First-principles data

Task: estimate the HSE06 fit to orders result for orthorhombic Fe<sub>2</sub>GeO<sub>5</sub> (#58) (transition: Néel).
Answer: Curie–Weiss temperature Θ<sub>CW</sub> from a spin-model fit to HSE06 energies of magnetic orders -1013 K

Q: What does HSE06 fit to orders give for monoclinic Ti<sub>3</sub>Mg<sub>3</sub>O<sub>8</sub> (#15) (transition: Néel)?
A: The Curie–Weiss temperature Θ<sub>CW</sub> from a spin-model fit to HSE06 energies of magnetic orders is -2 K.

Q: What does HSE06 fit to orders give for hexagonal Co<sub>3</sub>ZnSb<sub>4</sub>O<sub>14</sub> (#173) (transition: Néel)?
A: The Curie–Weiss temperature Θ<sub>CW</sub> from a spin-model fit to HSE06 energies of magnetic orders is -36 K.

Task: estimate the HSE06 fit to orders result for trigonal Ge<sub>2</sub>ReO<sub>6</sub> (#162) (transition: Néel).
Answer: Curie–Weiss temperature Θ<sub>CW</sub> from a spin-model fit to HSE06 energies of magnetic orders -124 K